First-principles data

K4TiMn2As4 (I-42m) by r2SCAN+rVV10 => E_f -0.71 eV per atom